First-principles data

adsorbed PH3 on Si(110):H with every surface Si site bearing one H, undissociated, 0.80 molecules/nm² | r2SCAN+rVV10 (remark: not checked against measurements) | ΔE_ads (negative means binding) -0.14 eV
beta-silicon nitride, Ge incorporated on the N sublattice, charge 0, spin 1/2, on the N site with 3 Si at a mean 1.73 Å, about C3h symmetry, nucleus: N with 3 Si at 1.76 Å, 2.84 Å from the atom with the most spin, mean of 2 alike | r2SCAN on HSE06 geometries (remark: this charge is never the stable one; in a test radical the isotropic part was over 25% off the all-electron value) | isotropic hyperfine parameter A_iso of ¹⁴N 24.6 MHz | b(¹⁴N) in A∥ = a + 2b 4.91 MHz
bare tungsten(110), reaction Mo(NMe2)4 → Mo(NMe2)3* + NMe2* (Mo(NMe2)4 = tetrakis(dimethylamido)molybdenum) at a full inhibitor layer of bis(dimethylamino)dimethylsilane (bound by SiMe2(NMe2)2 → SiC4H12N* + C2H6N*; 1.3 per nm²), less one molecule per cell,, 10 Pa gas pressure, 1.48 nm² cell | transition-state theory on rev-vdW-DF2//r2SCAN+rVV10 (remark: not checked against measurements; the inhibitors move aside, over an unknown barrier; with estimated vibrations) | log10 of the net rate per site in s⁻¹ at 150 °C, ignoring competing reactions 4.2 | log10 of the net rate per site in s⁻¹ at 250 °C, ignoring competing reactions 4.0 | log10 of the net rate per site in s⁻¹ at 350 °C, ignoring competing reactions 3.7
bare Cu(111), Cl atom (bonded to B, and to Cu of the surface) of intact adsorbed BCl2, coverage 1.14 per nm² | r2SCAN ΔSCF on r2SCAN+rVV10 geometries (remark: not checked against measurements) | Cl 2p3/2 binding energy shift relative to Cl bonded to H in gas-phase HCl (work function of the adsorbate-free surface added) -3.47 eV | Cl 2p3/2 binding-energy shift excluding final-state relaxation, relative to Cl bound to H in gaseous HCl and aligned to the vacuum level by adding the adsorbate-free work function 0.45 eV | final-state relaxation contribution to the Cl 2p3/2 chemical shift from chlorine bonded to hydrogen in the free HCl molecule, vacuum-referenced by adding the adsorbate-free surface's work function -3.92 eV
amorphous In-Ga-Zn oxide (In:Ga:Zn = 1:1:2), Ga atom (bonded to 4 O; 2.84 Å from the defect) at interstitial H (charge -1; as a hydroxyl; nearest metals Zn at 2.3 Å, Zn at 2.4 Å, In at 2.5 Å, Ga at 2.6 Å and Ga at 2.8 Å) | LAK on r2SCAN geometries (remark: such values missed their lab check; a learned potential made the glass; it may ionize in a larger cell; metals trap two of the electrons, and in HSE06 such forms are almost never as stable as charge +1) | gallium-71 quadrupolar coupling C_Q 16.0 MHz
amorphous In-Ga-Zn oxide (In:Ga:Zn = 5:1:3), O atom (neighbours In at 2.00 Å (which has 5 O), In at 2.04 Å (5 O), In at 2.09 Å (6 O); 2.96 Å from the defect) at an O vacancy (charge +1; the missing O was bonded to 3 In and 1 Zn; nearest metals Zn at 1.8 Å, In at 2.2 Å, In at 2.3 Å, In at 2.5 Å and In at 3.6 Å) | r²SCAN (remark: not checked against measurements; a learned potential made the glass; it may ionize in a larger cell; this form is never the stable one in HSE06) | ¹⁷O isotropic hyperfine coupling constant -35.6 MHz | smallest-magnitude ¹⁷O A-tensor principal component -27.2 MHz | ¹⁷O hyperfine tensor eigenvalue of second-largest magnitude -27.4 MHz | principal ¹⁷O hyperfine coupling constant of largest magnitude -52.3 MHz
HNEtMe adsorbed on amorphous HfO2 with 6.7 OH per nm², undissociated, 0.84 molecules/nm² | r2SCAN+rVV10 (remark: one small patch, and a learned potential made the glass) | shortest N-Hf bond length between adsorbate and surface 2.46 Å | largest C-N bond length change upon adsorption 0.025 Å
an isolated pair of neutral Lu and Tl atoms, lowest electronic state found, spin-unrestricted | scalar-relativistic r2SCAN | net number of unpaired spins at a separation of 1 Å 2 | net number of unpaired spins at a separation of 1.1 Å 2 | net number of unpaired spins at a separation of 1.2 Å 4 | net number of unpaired spins at a separation of 1.3 Å 4 | net number of unpaired spins at a separation of 1.4 Å 4 | net number of unpaired spins at a separation of 1.5 Å 4
methylated amorphous SiO2 as a model for SiOCH, with 2.8 Si–CH3 nm⁻² and 1.4 OH nm⁻², reaction WF6 → WF5* + F* (opening one of the surface's Si-O bonds), 1.45 nm² of surface per supercell | rev-vdW-DF2//r2SCAN+rVV10 (remark: r2SCAN+rVV10 missed its lab check on barriers; one patch of a glass that a learned potential made; the slab may have a lower form) | activation energy Ea referenced to the adsorbed state 1.06 eV | apparent barrier (transition state vs. separated reactants) 0.68 eV
N on the Se sublattice in 2D Janus WSSe (2H, free-standing monolayer) | r2SCAN+rVV10 (remark: such values missed their lab check) | ε(+/0) − Ev -0.16 eV | Ec − ε(+/0) 2.01 eV | absolute (+1/0) transition level (vacuum level = 0) -5.82 eV | ε(0/-) − Ev 0.80 eV | Ec − ε(0/-) 1.05 eV | absolute (0/-1) transition level (vacuum level = 0) -4.86 eV
H2 adsorbed on ethylbenzene-precovered Ru(0001) (1.9 PhEt/nm²), 1.59 nm² cell, PhEt: ethylbenzene | rev-vdW-DF2 (remark: an adsorbed state may be short-lived) | minimum adsorbate–surface H–Ru distance 1.71 Å | d_H–H of the adsorbed species 0.93 Å
Ce-doped tetragonal Hf0.5Zr0.5O2 (P42/nmc) with 6.25% of the cation sites substituted, film constrained in plane to the (001) net of the polar phase, biaxially strained by -2%, own lowest-energy orientation, alloy modeled by one Hf15Zr15Ce2O64 SQS | PBEsol (remark: not checked against measurements) | shortest lattice parameter of the pseudocubic cell 4.960 Å | intermediate pseudocubic lattice parameter 5.124 Å | longest pseudocubic lattice parameter 5.155 Å
transition state of the gas-phase abstraction Ir(acac)(cod) + H → Ir(CH3C(O)CHC(CH2)O)(cod) + H2, doublet path; acac: acetylacetonate, cod: 1,5-cyclooctadiene | ωB97X-D3(BJ) | length of the C-H bond being cleaved 1.32 Å | MBO of the breaking C–H bond 0.51 | d(H–H) of the forming bond 0.97 Å | Mayer bond order for the newly forming hydrogen–hydrogen bond 0.48
bare molybdenum(110), reaction Ru(EtCp)2 → Ru(EtCp)* + EtCp* (Ru(EtCp)2 = bis(ethylcyclopentadienyl)ruthenium) at a full inhibitor layer of ethanol (bound by EtOH → C2H5O* + ½ H2; 5.9 per nm²), less one molecule per cell,, 10 Pa gas pressure, 1.54 nm² cell | transition-state theory on r2SCAN+rVV10 (remark: not checked against measurements; a product has no bond to the surface, and might desorb; a spectator ligand has slipped on or left its metal; from a constrained structure, not a true saddle; the product can fall back, so it assumes a further step that takes 1 s; the reference layer relaxed to a lower form; the top may be a constrained point on the way into the layer; with estimated vibrations) | log10 of the net rate per site in s⁻¹ at 150 °C, ignoring competing reactions -19.4 | log10 of the net rate per site in s⁻¹ at 250 °C, ignoring competing reactions -18.1 | log10 of the net rate per site in s⁻¹ at 350 °C, ignoring competing reactions -17.5
amorphous InGaZnO4 of low density (4.75 g/cm³), O atom (bonded to 2 Ga and 1 Zn; 2.82 Å from the defect) at an O vacancy holding one H (charge +1; as H on metal; the missing O was bonded to 2 Ga and 1 Zn; nearest metals Ga at 1.7 Å, Ga at 1.9 Å, Zn at 2.3 Å, Ga at 3.6 Å and In at 3.8 Å) | r²SCAN (remark: such values missed their lab check; a learned potential made the glass) | oxygen-17 quadrupolar coupling C_Q 5.52 MHz | asymmetry ηQ of the quadrupole coupling tensor 0.32
clean TiN(100), tetrakis(dimethylamido)molybdenum adsorbed on a full inhibitor layer of acetic acid (bound by AcOH → C2H3O2* + ½ H2; 5.6 per nm²), less one molecule per cell,, 1.78 nm² of surface per supercell | transition-state theory on optB88-vdW//r2SCAN+rVV10 (remark: not checked against measurements; its electronic state is in doubt; with estimated vibrations) | Arrhenius activation energy for molecular desorption (250 °C) 1.20 eV | log10 of the molecular desorption rate constant in s⁻¹ at 150 °C 4.3 | log10 of the molecular desorption rate constant in s⁻¹ at 250 °C 7.0 | log10 of the molecular desorption rate constant in s⁻¹ at 350 °C 8.9
fourth transition state in the aqueous cleavage of the Si-O bond of SiF3-OSi(OH)3 (a cluster model of SiO2) by NH2O⁻, 3 further explicit waters, etchant at 1 mol/L, associative path; at this point: Si-O breaks and H transfer | B3LYP-D4/C-PCM | interatomic distance r(Si-O) for the bond to the departing group 2.368 Å | imaginary frequency magnitude 84 cm^-1
4H-SiC(0001) with one OH bonded to every surface silicon atom, etch step (*C)3Si(OH) + HF(g) + H2O(g) → (*C)3SiF + H2O(g) + H2O(g) (HF replacing OH, with H2O as the proton's relay), simulation box with 0.98 nm² in-plane area | HSE06-D3(BJ)//r2SCAN+rVV10 (remark: on the hexagonally stacked one of this polytype's two terraces) | theoretical band gap of the thin slab before the reaction step, including surface states 3.38 eV | slab HOMO energy vs. vacuum before the reaction step -6.29 eV | lowest unoccupied level of the slab relative to the vacuum level before reaction -2.91 eV | theoretical gap between the highest occupied and lowest unoccupied levels of the thin slab, surface states included, after the step and loss of any gaseous product 3.38 eV | highest occupied energy level of the slab relative to vacuum after the reaction step and removal of any gaseous product -6.43 eV | E_LUMO − E_vac of the slab (after the step, any gaseous product desorbed) -3.05 eV
Ru_4 on θ-TaN(0001) terminated by 1 ML NH at the next N sites, energetically preferred flat adsorption geometry | PBEsol (remark: a lower flat form between the capping groups may have been missed; an idealized termination) | shortest Ru-Ru distance in the cluster 2.19 Å | minimum distance to surface H atoms 2.24 Å | sum of the Bader charges of the cluster atoms -0.07 e | cluster net spin magnetic moment from Hirshfeld analysis 0.1 μ_B | adhesion energy of the cluster to the support, without cluster relaxation energy (positive = attractive) 0.76 eV
molybdenum disilicide (MoSi2) (I4/mmm, tetragonal), C11b phase, strained along the (110) normal, no lateral cell relaxation | PBEsol (remark: past the first instability in r2SCAN) | true stress at 12% tensile strain 34.7 GPa | true stress at 15% tensile strain 38.2 GPa | true stress at 18% tensile strain 40.3 GPa | true stress at 21% tensile strain 41.2 GPa | true stress at 24% tensile strain 41.2 GPa | true stress at 27% tensile strain 40.4 GPa
CH4 adsorbate on the clean (110) face of rutile-structured TiO2, undissociated, 0.87 molecules/nm² | rev-vdW-DF2//r2SCAN+rVV10 (remark: depends on the slab's thickness) | ΔE_ads (negative means binding) -0.23 eV
amorphous Ta2O5 with 4.7 OH/nm², reaction O-H* + Ru(tmm)(CO)3 → O-Ru(CO)3(tmm·H)* (Ru(tmm)(CO)3 = tricarbonyl(trimethylenemethane)ruthenium) at a full inhibitor layer of trimethoxy(propyl)silane (bound by Si(nPr)(OMe)3 + H* → SiC5H13O2* + CH4O; 1.6 per nm²), less one molecule per cell,, 1.27 nm² of surface per supercell | r2SCAN+rVV10 (remark: one patch of a glass that a learned potential made; the slab has a lower form) | H–C distance between the reacting atoms in the transition state 1.88 Å | Ru–O distance between the reacting atoms in the transition state 2.73 Å | O–H distance between the reacting atoms in the transition state 0.99 Å | Ru–C distance between the reacting atoms in the transition state 3.15 Å
the gas-phase ion-pair formation e⁻ + NMe2Pr → nPr⁺ (rearranged) + NMe2⁻ + e⁻, parent molecule: N,N-dimethylpropylamine | PBE0-D3(BJ)//ωB97X-D3(BJ) (remark: not checked against measurements) | reaction threshold energy from thermochemistry at 0 K 9.92 eV
non-crystalline In–Ga–Zn oxide with [In]:[Ga]:[Zn] = 2:1:2, O atom (bonded to 1 In and 2 Zn; 3.01 Å from the defect) at an O vacancy holding one H (charge +1; as H on metal; the missing O was bonded to 2 In and 2 Zn; nearest metals In at 2.1 Å, In at 2.3 Å, Zn at 2.5 Å, Zn at 3.1 Å and In at 3.7 Å) | LAK on r2SCAN geometries (remark: such values missed their lab check; a learned potential made the glass) | oxygen-17 quadrupolar coupling C_Q 4.36 MHz